With PBEsol, we obtain for TiSnSi2O8 (space group P3m1) (remark: doubtful: the cell and its end members may not have kept one structure) an energy of mixing from TiSi3O8 and TiSn3O8 in the P3m1 structure of -3.388 meV/atom. With WC, we obtain for TiSn2SiO8 (space group P3m1) (remark: doubtful: it includes the strain energy of another functional's geometry) an energy of mixing from TiSi3O8 and TiSn3O8 in the P3m1 structure of 8.287 meV/atom.